According to MN15-L, YRu$_2$GeSi (No. 107) has a mean density of states in a window of roughly ±0.2 eV centred on E$_F$ of 0.474 states/eV per atom.

According to HSE06+D3(BJ), Zr2SSeTe2 (P3m1, trigonal) (under uniaxial strain of +0.8% in the [11-20] direction) has a mean density of states in a window of roughly ±0.2 eV centred on E$_F$ of 0.175 states/eV per atom, an elastic strain energy of 0.464 meV per atom and a uniaxial stress (tension positive) of 0.750 GPa.

According to LAK, W$_2$NbB$_2$ (No. 127) has a mean density of states in a window of roughly ±0.2 eV centred on E$_F$ of 0.455 states/eV per atom.

At the HSE03 level, ZrV$_4$W (No. 216) shows a mean density of states in a window of roughly ±0.2 eV centred on E$_F$ of 1.178 states/eV per atom.

According to DFT (LDA), CaSn$_2$Sb (No. 123) has a mean density of states in a window of roughly ±0.2 eV centred on E$_F$ of 0.493 states/eV per atom.

At the HSE12s level, SrCa$_2$Ga (No. 123) shows a mean density of states in a window of roughly ±0.2 eV centred on E$_F$ of 0.791 states/eV per atom, a shear modulus (VRH average) of 14.63 GPa, a polycrystalline Young's modulus (Hill) of 35.48 GPa, a C11 of 43.11 GPa, a C12 of 6.72 GPa and a C13 of 13.20 GPa.

At the DFT (r2SCAN) level, SrAg$_2$GaSi (No. 107) shows a mean density of states in a window of roughly ±0.2 eV centred on E$_F$ of 0.354 states/eV per atom, a ħω_p (directional average) of 5.492 eV, a basal-plane Drude plasma energy ħω_p of 4.750 eV, an unscreened plasma frequency along c of 6.736 eV, a direction-averaged resistivity scaling figure of merit (ρ$_{0λ}$) of 14.39 10⁻¹⁶ Ω m² and a resistivity–mean free path product in the basal plane of 17.44 10⁻¹⁶ Ω m².

According to DFT-PBEsol, Ti$_3$MoNi$_2$ (No. 123) has a mean density of states in a window of roughly ±0.2 eV centred on E$_F$ of 1.147 states/eV per atom, a shear modulus (VRH average) of 49.34 GPa, a polycrystalline Young's modulus (Hill) of 135.1 GPa, a C11 of 244.2 GPa, a C12 of 163.6 GPa and a C13 of 119.3 GPa.

According to DFT (LDA), TaHfMo2P4 (Pmm2) has a mean density of states in a window of roughly ±0.2 eV centred on E$_F$ of 0.347 states/eV per atom.

At the r2SCAN-L level, ordered SrGa$_{0.5}$Al$_{0.5}$ (No. 160) shows a mean density of states in a window of roughly ±0.2 eV centred on E$_F$ of 0.511 states/eV per atom.

According to HSE12+SOC, LuTi2Ga4 (I4/mmm) (+3.6% uniaxial strain along [001], other dimensions held) has a mean density of states in a window of roughly ±0.2 eV centred on E$_F$ of 0.438 states/eV per atom, an elastic strain energy of 11.42 meV per atom and a uniaxial stress (tension positive) of 5.603 GPa.

At the DFT (LDA) level, Sr$_2$PtPd (No. 225) shows a mean density of states in a window of roughly ±0.2 eV centred on E$_F$ of 0.145 states/eV per atom.